First-principles data

Within r2SCAN ΔSCF on r2SCAN+rVV10 geometries, a C atom (bonded to 3 H and C) of intact adsorbed acetic acid on clean Rh(111) surface (at a coverage of 1.01/nm²) (remark: not checked against measurements) is found to have a ΔBE_initial(C 1s) vs C bonded to 3 H and C in gas-phase AcOH (adsorbate-free surface WF added) of 1.15 eV. An O atom (neighbours Ga at 1.82 Å (which has 4 O), Zn at 1.92 Å (4 O), In at 2.05 Å (5 O)) in low-density a-InGaZnO4 (ρ = 4.75 g/cm³) (no defects, quench #3, broadening = 1 eV, energy calibrated to expt. ZnO peak) was studied in LAK with a full core hole on r2SCAN geometries (remark: not checked against measurements; a learned potential made the glass), where its O K-edge absorption intensity at the top of peak 1 of 2 (as a cross section) equals 1.02 Mb and its X-ray absorption cross-section σ at the 2nd of 2 O K-edge peaks equals 0.44 Mb.